tetragonal rutile tin(IV) oxide, defect pair of an Al dopant on a Sn site and an Al dopant on a Sn site, charge -1, spin 1/2, about Cs symmetry, nucleus: Sn with 6 O at 2.05 to 2.10 Å, 4.69 Å from the atom with the most spin, mean of 2 alike / DD-PBE0 on HSE06 geometries / spin density integrated over the atom's Voronoi cell: 0.000 electrons
first transition state in the aqueous cleavage of the Si-O bond of SiF3-OSn(OH)3 (a cluster model of a silicate of Sn) by F⁻, 3 further explicit waters, etchant at 1 mol/L, associative path; at this point: Si-F forms / ωB97M-V/SMD//B3LYP-D4 / WBI of the Si–O bond to the leaving group: 0.88 / net atomic charge of the silicon centre from intrinsic atomic orbitals: 2.04 e / intrinsic atomic orbital (IAO) charge of the departing oxygen: -1.05 e / forming-bond Si–F Wiberg index: 0.19
oxidative addition reaction RhH(CO)₃ + Cl₂ → RhHCl₂(CO)₃ in the gas phase / CCSD(T)//ωB97X-D3(BJ) (remark: the same calculation in ωB97M-V missed its lab check on transition metals' reaction enthalpies; the path may end in a higher isomer of the product) / H(products) − H(reactants) at 298 K: -214.6 kJ mol⁻¹
cubic Sc2O3 [Ia-3], interstitial H next to interstitial H, charge 0, C1 symmetry, local vibrational mode: the 2nd highest of 4, a rattling of H2 mixed with its rotation, which is far from harmonic / r²SCAN (remark: the structure may be metastable in r2SCAN) / harmonic isotopic wavenumber shift for H → D substitution at both H sites of the defect: -310.3 cm⁻¹ / ratio of harmonic wavenumbers before and after replacing both H atoms in the defect with deuterium: 1.396
amorphous In₂O₃ (a-In₂O₃), O atom (neighbours In at 2.15 Å (which has 5 O), In at 2.16 Å (6 O), In at 2.25 Å (4 O), In at 2.34 Å (5 O); 2.33 Å from the defect) at an O vacancy (charge 0; the missing O was bonded to 4 In; nearest metals In at 1.7 Å, In at 2.2 Å, In at 2.3 Å, In at 2.6 Å and In at 3.8 Å) / r²SCAN with a full core hole (remark: such values missed their lab check; a learned potential made the glass; it may ionize in a larger cell; includes a lasting rearrangement of the glass) / shift in the O K-edge absorption threshold with respect to the same atom without the defect: -0.51 eV / shift in the center of gravity of the O K-edge absorption relative to the same atom without the defect: -0.38 eV
protolytic ligand substitution of MoF₅(g) with CH₃CH(CH₃)OH(g) that produces Mo(CH₃CH(CH₃)O)F₄(g) and releases HF(g) / ωB97M-V//ωB97X-D3(BJ) (remark: this method missed its lab check on activation energies) / activation enthalpy at 298 K relative to the separated reactants on the doublet surface: -30.3 kJ mol⁻¹
TaP [I41md], free-standing 1.14 nm thick (001) film, 8 atomic layers, unlike faces with the top one Ta-terminated, with 9 Cl atoms/nm² adsorbed in an ordered layer on the top face, 300 K, current along the more conductive in-plane <100> axis / PBEsol + non-self-consistent spin-orbit coupling on rescaled r²SCAN geometries (remark: not checked against measurements) / ballistic-limit G/W: 6.88 G₀/nm / specific ballistic conductance G_b/A: 0.471 ×10¹⁵ S/m² / ballistic conductance per area normalized to the bulk value: 13.2 / σ/σ_bulk (same constant τ): 12.5
Nb4N3 [I4/mmm], Mn on Nb's site, the lowest of the inequivalent sites / optB86b-vdW on r²SCAN geometries (remark: not checked against measurements) / dissolution energy of Mn with elemental bulk Mn and Nb as reference states: 1.84 eV
amorphous Ga-Zn-O with Ga:Zn = 1:1, Zn atom (bonded to 4 O; 3.96 Å from the defect) (the higher in shift of 2 such) at an O vacancy holding one H (charge +1; as H on metal; the missing O was bonded to 3 Ga; nearest metals Ga at 1.9 Å, Ga at 2.4 Å, Ga at 2.8 Å, Zn at 2.9 Å and Zn at 3.4 Å) / r²SCAN (remark: not checked against measurements; a learned potential made the glass; without the cell's charged background, about 0.2 eV higher per unit of positive charge; with the core hole its sign may differ) / initial-state Zn 1s core-level shift (CLS) from the mean Zn binding energy in the defect-free film: 0.14 eV / initial-state Zn 1s core-level shift (CLS) from the same atom's binding energy in the pristine structure: 0.05 eV
Fe/Au(100), single adatom at a close-packed step / RPBE / step attachment energy at the ascending step edge, relative to the terrace (negative if bound to the step): -0.069 eV
SiO₂ (amorphous, surface OH: 4.1 nm⁻²), band of the antisymmetric N-C stretch of CH2 bonded to C and N (mixed with the skeletal bend at CH2 bonded to two C; 2 modes per cell) at the reacting site after the step O-H* + SiMe3(NC4H8) → O-SiMe2(NC4H8)* + CH4, 1.5 nm² cell / rev-vdW-DF2 (remark: one small patch, and a learned potential made the glass; the product may have lower forms) / mean bond length ⟨r⟩ of the stretching bonds: 1.503 Å
NiAl [Pm-3m], Y on Al's site / r²SCAN / QTAIM atomic charge q(Y): 1.43 e / local magnetic moment on Y: 0 μB / relaxation volume: 14.9 Å^3 / closest Y-Ni contact: 2.62 Å / closest Y-Al contact: 2.94 Å
rearranged form of bare monoclinic HfO2(001), then modified (O replaced by 2 F: 0.9 per nm²), recoil ejection of HfF from the surface, kick along the outward normal to the group HfF as a whole with ligands that it shared with its neighbours, which has 6 Hf-O and 1 F-Hf bonds to the surface and whose Hf lies 1.42 Å below the highest atom, 1.06 nm² cell at 0 K, one trajectory after a recoil of 23.85 eV / r²SCAN molecular dynamics / PE gain (t = 315.27 fs): 17.84 eV
beta-gallium sesquioxide [C2/m, No. 12], defect pair of a Ca dopant on a Ga site and a Be dopant on a Ga site, charge -1, spin 1/2, on the Ga site with 4 O at a mean 1.84 Å and the Ga site with 6 O at a mean 2.00 Å, about C1 symmetry, nucleus: Ga with 6 O at 1.92 to 2.08 Å, 4.0 Å from the atom with the most spin / HSE (remark: the isotropic part lacks core polarization) / ⁶⁹Ga isotropic hyperfine coupling: -10.7 MHz / dipolar hyperfine coupling T(⁶⁹Ga) (A∥ = A_iso + 2T): 0.70 MHz
short-circuited W(110)/Pca2_1-Hf₀.₅Zr₀.₅O₂(001)/W(110) heterostructure, 8 cation planes thick, ordered alloy, bcc W strained to fit the film, abrupt single-domain model, polarization counted from cubic fluorite, with Sc in place of all the outermost cations and 1/2 O removed for each outermost cation at its top interface, polarized away from the top interface, planes counted from the interface that the polarization points away from / r²SCAN+rVV10 (remark: not checked against measurements) / average cation Bader charge in cation layer 7: 2.67 e / average cation Bader charge in cation layer 8: 2.31 e
bare (1̄11) surface of the monoclinic polymorph of ZrO₂, ordered monolayer of the phosphonic acid C12H24F3O3P (R-PO(OH)2 → RPO3H* + H*, R = 12,12,12-trifluorododecyl, H* on a surface anion), 4.51 molecules per nm², 2 per cell / rev-vdW-DF2 (remark: this kind of calculation missed its lab check; a proton has passed between the heads, so the equation gives their average form) / adlayer thickness from the outermost atom of the uncoated surface to that of the adsorbates, disregarding hydrogen: 16.1 Å